Formula & Symmetry & System & Theory & Remark & E$_{surf}$ [J m⁻²] \\
\hline
NiAs-type CrTe & P63/mmc & (11-20) surface, 8.1 Å film & DFT (PBE) & doubtful: it includes the strain energy of another functional's geometry & 0.40 \\